- vacuum-separated ZrO₂ (001) slab containing 6 cation layers and constructed from the monoclinic structure (space group P21/c), biaxially strained by +1.5%, no adsorbates: one-shot HSE06 on r²SCAN+rVV10 orbitals and geometries (remark: not checked against measurements; the k-mesh can miss a band edge) average ionization potential of the two surfaces 7.96 eV, EA (average of both surfaces) 2.83 eV, computed Eg (counting any surface states) 5.1 eV
- polar o-phase (Pca21) HfO₂ (110) film with 8 layers of metal ions and vacuum on both sides, P ∥ c, 1 × (O → NH) per face, 36 Å² cell: r²SCAN+rVV10 (remark: the same calculation in HSE06 missed its lab check; sensitive to the arrangement of H; the k-mesh can miss a band edge) mean bulk-based ionization potential (IP) of the top and bottom surfaces 6.15 eV